Computed values

Crystal & Case & Theory & Remark & Result \\
\hline
a-SiO$_2$ with a surface OH coverage of 4.1 per nm² & reaction O-H* + Ru(C6H6)(chd) → O-Ru(C6H6)(chd·H)* (Ru(C6H6)(chd) = (benzene)(1,3-cyclohexadiene)ruthenium), slab cell with a surface area of 1.45 nm² & r2SCAN+rVV10 & this method missed its lab check on barriers; a lower path may exist; one patch of a glass that a learned potential made; the slab has a lower form & energy barrier with respect to the adsorbed state 0.75 eV; transition-state energy referenced to the reactants at infinite separation -0.33 eV \\
mono-H-terminated Si(111), one H per top-layer Si & etch step (*Si)GeH(OH)2 → *SiH + Ge(OH)2(g) (Ge(OH)2 leaving), A = 1.15 nm² per surface cell & RPBE//r2SCAN+rVV10 & r2SCAN+rVV10 missed its lab check on barriers & energy barrier 1.59 eV; activation energy of the reverse reaction, measured from the adsorbed products 1.49 eV \\